Simulation summary

At the PBEsol ΔSCF on r²SCAN+rVV10 geometries level, a C atom (bonded to H, 2 C and Zr; one of 5 alike) of intact adsorbed ZrCp(NMe2)3 on a-InGaZnO$_{4}$ with OH coverage of 6.9 nm⁻² (coverage 0.86 per nm²) (remark: not checked against measurements; one small patch, and a learned potential made the glass; the surface is metastable, as it has a lower form; at best metastable, as a reacted form is lower) shows a core-level C 1s binding-energy shift (relative to C bonded to H, 2 C and Zr in gaseous ZrCp(NMe2)3) of 0.12 eV. According to scalar-relativistic MP2, a free pair of neutral selenium and zirconium atoms (lowest electronic state found, spin-unrestricted) (remark: unlike r2SCAN's) has a net number of unpaired spins (1.5 Å apart) of 0.00, a net number of unpaired spins (1.6 Å apart) of 0.00, a net number of unpaired spins (1.8 Å apart) of 0.00, a net number of unpaired spins (2 Å apart) of 0.00 and a net number of unpaired spins (2.2 Å apart) of 0.00. At the r²SCAN+rVV10 level, the reaction O-ZrCl3* + H2O → O-ZrCl2(OH)* + HCl (co-reactant's ligand exchange; following O-H* + ZrCl4 → O-ZrCl3* + HCl; the grafted Zr is bonded to one O and one OH of the surface) on OH-terminated α-cristobalite SiO$_{2}$(101), 4.9 single SiOH/nm² (1.63 nm² cell) shows a Bader charge of the reacting Zr atom at the transition state of 2.58 e, a Bader charge of the reacting Cl atom at the transition state of -0.35 e, a Bader charge of the reacting O atom at the transition state of -1.27 e and a Bader charge of the reacting H atom at the transition state of 0.36 e. According to PBE0-D3(BJ)//ωB97X-D3(BJ), the gas-phase ion-pair formation e⁻ + SiMe3(dmae) → SiMe3⁻ + dmae⁺ (rearranged) + e⁻ (dmae: 2-dimethylaminoethoxo) (remark: not checked against measurements) has a thermochemical threshold energy at 0 K of 9.00 eV. At the hybrid DFT (HSE06) level, an O atom (bonded to 1 H at 0.99 Å, 1 Zn at 2.04 Å and 2 In at 2.22 to 2.30 Å; bonded to the added H; 2.9 Å into the amorphous InGaZnO4 from the interface) at an O vacancy with added NH (charge +2; 1.4 Å into the amorphous InGaZnO4 from the interface) in a stack of amorphous Al$_{2}$O$_{3}$/amorphous InGaZnO$_{4}$ heterostructure (remark: one small model of the interface; includes a wider rearrangement of the stack; the passivant doesn't stay bonded at the defect) shows an intrinsic-atomic-orbital (IAO) charge of O (ground state) of -0.88 e. According to RPBE ΔSCF on r²SCAN+rVV10 geometries, a C atom (bonded to H and 2 O) of intact adsorbed HCOOH on pristine CoSi$_{2}$(111) terminated by a complete Si–Co–Si triple layer (coverage 0.91 per nm²) (remark: not checked against measurements; at best metastable, as a reacted form is lower) has a core-level C 1s binding-energy shift (relative to C bonded to H and 2 O in gaseous HCOOH, after adding the adsorbate-free surface's work function) of -3.13 eV. According to DFT (r2SCAN), an O atom (of a hydroxyl; neighbours Zn at 2.01 Å (which has 4 O), Zn at 2.09 Å (4 O), Zn at 2.18 Å (4 O); H at 0.969 Å; 0.97 Å from the defect) at interstitial H (charge +1; as a hydroxyl; nearest metals Zn at 2.6 Å, Zn at 2.7 Å, Zn at 2.8 Å, Zn at 3.0 Å and Zn at 3.0 Å) in amorphous Ga-Zn-O with Ga:Zn = 1:5 (remark: such values missed their lab check; a learned potential made the glass; includes a lasting rearrangement of the glass) has a quadrupole coupling C_Q of ¹⁷O of -6.38 MHz and a field-gradient asymmetry η of 0.31. At the transition-state theory with Eckart tunneling on CCSD(T)//ωB97X-D3(BJ) level, the addition OsO$_{4}$(g) + Si$_{2}$H$_{6}$(g) → OsO$_{2}$(SiH$_{3}$O)$_{2}$(g) (remark: not checked against measurements; may be far slower at low pressure; its basis overbinds saddles with such heavy atoms, so the barrier is probably too low) shows a log10 of the rate constant in cm³ molecule⁻¹ s⁻¹ (100 °C, high-pressure limit) of -24.1, a log10 of the rate constant in cm³ molecule⁻¹ s⁻¹ (200 °C, high-pressure limit) of -21.9, a log10 of the rate constant in cm³ molecule⁻¹ s⁻¹ (300 °C, high-pressure limit) of -20.5 and a log10 of the rate constant in cm³ molecule⁻¹ s⁻¹ (400 °C, high-pressure limit) of -19.4. At the ωB97M-V without VV10//ωB97X-D3(BJ) level, gaseous GeFI3 (name: fluorotriiodogermane) shows a dipole moment of 1.55 D. At the hybrid DFT (HSE06) level, Ta on Al's site in ScAl7N8 (space group Cm) (an ordered alloy, on the 2a site with 4 N neighbours at a mean 1.91 Å) (remark: a charge may not be stable) shows a lowest stable charge of -2 e. According to r²SCAN+rVV10, the etch step F2(g) → F (on 1 S) + F (on 3 Mo) (F2 breaking its F-F bond) on monolayer MoS2, with one top S in 16 missing (1.40 nm² cell) (remark: its k-points omit Γ, so the gap may be too wide) has a highest occupied level of the slab (before the step, relative to vacuum) of -6.07 eV and a lowest unoccupied level of the slab (before the step, relative to vacuum) of -4.85 eV. At the PBEsol on r²SCAN geometries level, solute Fe atoms in TiN (space group Fm$\bar{3}$m) (rich limits set by the pure elements or spontaneous vacancies, ignoring other compounds) (remark: not checked against measurements) shows an equilibrium activation energy of diffusion as an interstitial, from its most stable site (Ti-rich) of 4.16 eV and an equilibrium activation energy of diffusion as an interstitial, from its most stable site (N-rich) of 6.70 eV. At the DFT (r2SCAN) level, PbNbS2 (space group P63/mmc) (r2SCAN structure) shows a mean Fermi velocity of 9.12 ×10⁵ m/s. According to HSE06//r²SCAN+rVV10, the removal of one surface atom as SiCl2(g) on initially bare Si(100), with buckled dimers (p(2×2)), after adsorbing 8.5 Cl per nm² (1.18 nm² cell) (remark: not checked against measurements; a rebuilt layer, which a real surface needn't reach; an upper bound) has a removal energy (at the easiest site found, with any ligands taken from the surface) of 1.31 eV. According to rev-vdW-DF2//r²SCAN+rVV10, the reaction Ru(EtCp)(dmpd) → C14H19Ru* + H* (by C-H scission; Ru(EtCp)(dmpd) = (2,4-dimethylpentadienyl)(ethylcyclopentadienyl)ruthenium) at a full inhibitor layer of 3-hexyne (bound by hexyne → C6H9* + ½ H2; 3.2 per nm²) on clean (0001) surface of ruthenium (1.57 nm² cell) (remark: not checked against measurements; a product has no bond to the surface, and might desorb) has a reaction energy (from the separated reactants to the adsorbed products) of 0.77 eV. According to r²SCAN+rVV10 on rescaled rev-vdW-DF2 geometries, one Cu atom filling a single Si vacancy 2.1 Å beneath the Sc-terminated (010) facet of ScSi (axes c < a < b) (remark: the same calculation in rev-vdW-DF2 missed its lab check on pure metals; run without spin, though it may be magnetic; reference state: run without spin, though it may be magnetic) has a segregation energy (from the like site 5.4 Å deep, negative if this site is favored) of -0.21 eV. At the r²SCAN+rVV10 level, restructured clean β-Ga$_{2}$O$_{3}$(010) after a surface uptake of 0.7 HCl nm⁻² (1.37 nm² cell) (remark: a rebuilt layer, which a real surface needn't reach) shows a mean Bader charge (added Cl bonded to 2 Ga) of -0.63 e and a mean Cl-Ga bond length (added Cl bonded to 2 Ga) of 2.386 Å. At the r²SCAN on PBEsol geometries level, amorphous W45N30O25 (melt-quenched) (remark: not fully relaxed; a learned potential made the glass) shows a density of states at the Fermi level of 0.33 states/(eV atom). At the scalar-relativistic r²SCAN level, a free pair of neutral iron and osmium atoms (lowest electronic state found) shows a highest occupied orbital energy (1.3 Å apart) of -3.87 eV, a highest occupied orbital energy (1.4 Å apart) of -3.94 eV, a highest occupied orbital energy (1.5 Å apart) of -4.03 eV, a highest occupied orbital energy (1.6 Å apart) of -4.32 eV, a highest occupied orbital energy (1.8 Å apart) of -4.47 eV and a highest occupied orbital energy (2 Å apart) of -4.33 eV. According to LAK on r²SCAN geometries, an O atom (bonded to 1 In and 3 Zn; 3.62 Å from the defect) at an O vacancy (charge +2; the missing O was bonded to 2 In and 1 Ga; nearest metals In at 2.2 Å, Ga at 2.5 Å, In at 2.5 Å, Zn at 3.4 Å and In at 3.9 Å) in amorphous In-Ga-Zn oxide (In:Ga:Zn = 1:1:2) (remark: such values missed their lab check; a learned potential made the glass; includes a lasting rearrangement of the glass) has a quadrupole coupling C_Q of ¹⁷O of 0.87 MHz. At the hybrid DFT (HSE06) level, isolated tin adatom on an unsupported 2H-WS$_{2}$ monolayer shows a highest stable charge of 1 e and a lowest stable charge of 0.00 e. At the ωB97M-V/SMD//B3LYP-D4 level, Y–O bond cleavage in YCl$_{2}$(H$_{2}$O)-OY(OH)$_{2}$(H$_{2}$O) (a cluster model of Y$_{2}$O$_{3}$) by HCl in aqueous solution (3 further explicit waters, etchant at 1 mol/L, its parts already together, a path on which the metal first binds the new group) (remark: this method missed its lab check; the metal has fewer neighbors than in many solids, so may react far more easily than its film; the metal may hold too few waters; ωB97M-V's barriers on metals are below measured ones; forms with a further bridge, which can be much lower, were left out) shows a Gibbs energy barrier at 25 °C (largest rise from the reactants or any minimum reached first) of 71.8 kJ/mol and a log10 of the Eyring rate per bond in s⁻¹ (25 °C, 1 mol/L of preassociated etchant) of 0.2. At the CCSD(T)//ωB97X-D3(BJ) level, the SiH$_{2}$⁺ + OH + 2e⁻ channel in electron ionization of gas-phase SiH$_{2}$(OH) (remark: not checked against measurements) shows a thermochemical threshold energy at 0 K of 13.33 eV. At the rev-vdW-DF2 level, SiI$_{3}$OC(CH$_{3}$)(CHC(CH$_{3}$)(O)) on the Si-terminated NiSi$_{2}$(111) surface (remark: a lower, chelated state may have been missed) shows a zero-point energy change on adsorption of 0 eV, a net Bader charge on the adsorbate of -1.35 e, a work function change on adsorption (one adsorbate per 1.54 nm²) of -0.20 eV and a highest harmonic wavenumber of the adsorbate of 3078 cm-1. At the scalar-relativistic r²SCAN level, an isolated pair of neutral P and Nb atoms (lowest electronic state found, spin-unrestricted) shows an expectation value of S² (0.5 Å apart) of 0.00, an expectation value of S² (0.6 Å apart) of 0.00, an expectation value of S² (0.7 Å apart) of 0.00, an expectation value of S² (0.8 Å apart) of 0.00, an expectation value of S² (0.9 Å apart) of 0.00 and an expectation value of S² (1 Å apart) of 2.01. According to ωB97M-V//PBE0-D3(BJ), the gas-phase reaction CH3Cl → CH3 + Cl has a reaction enthalpy at 298 K of 353.4 kJ/mol. According to rev-vdW-DF2, atomic nitrogen on Mo(111) (1.9 N atoms/nm², most stable site) has a vibrational frequency of N in the fixed host (lowest of three modes) of 344 cm⁻¹, a vibrational frequency of N in the fixed host (middle of three modes) of 445 cm⁻¹ and a vibrational frequency of N in the fixed host (highest of three modes) of 487 cm⁻¹. According to r²SCAN+rVV10, tetragonal (P42/nmc) ZrO2 with Dy on 12.5% of the cation sites and compensating vacancies on 3.12% of the O sites (stress-free, one quasi-random Zr28Dy4O62 cell) has a volume per cation site of 33.95 Å³. At the HSE06 ΔSCF level, the mean line of the regular O atoms inside the amorphous SiO2 on the channel's lower face in a stack of HfO$_{2}$/SiO$_{2}$:N/Si(001) (remark: one small model of the interface; includes this model's interface dipole) shows a core-level O 1s binding-energy shift (relative to the mean line inside the amorphous SiO2 on the channel's upper face) of 0.31 eV. At the DFT (r2SCAN) level, a Ga atom (with a share of the trapped electrons; neighbours O at 1.92, 1.97 and 1.98 Å; nearest metal Ga at 2.54 Å; 2.86 Å from the defect) at interstitial H (charge -1; as a hydroxyl; nearest metals Zn at 2.4 Å, Ga at 2.4 Å, Ga at 2.9 Å, Ga at 3.1 Å and Ga at 3.6 Å) in amorphous Ga-Zn-O with Ga:Zn = 5:1 (remark: not checked against measurements; a learned potential made the glass; metals trap two of the electrons, and in HSE06 such forms are almost never as stable as charge +1; includes a lasting rearrangement of the glass; without the cell's charged background, about 0.2 eV higher per unit of positive charge; with the core hole its sign may differ) shows an initial-state Ga 1s binding-energy shift (relative to its element's mean in the defect-free film) of -0.44 eV and an initial-state Ga 1s binding-energy shift (relative to the same atom without the defect) of -0.15 eV. At the ωB97M-V/SMD//B3LYP-D4 level, the GeH$_{2}$(OH)-SiH$_{3}$ + H$_{2}$O$_{2}$ reaction in water (Ge–Si bond oxidation, cluster model of SiGe) (3 further explicit waters, etchant at 1 mol/L, multistep oxidation) (remark: this method missed its lab check; ωB97M-V's barriers for Ge and SiGe are far above those from measured etch rates) shows a Gibbs energy barrier at 25 °C (largest rise from the reactants or any minimum reached first) of 95.7 kJ/mol, a log10 of the Eyring rate per bond in s⁻¹ (25 °C, 1 mol/L of etchant) of -4.0 and a log10 of the second-order Eyring rate constant per bond in L mol⁻¹ s⁻¹ (25 °C, dilute limit) of -4.0. At the PBE0-D3(BJ)//ωB97X-D3(BJ) level, gaseous GaH2(NH2) (name: amidodihydridogallium) (remark: not checked against measurements) shows an adiabatic ionization energy of 9.05 eV.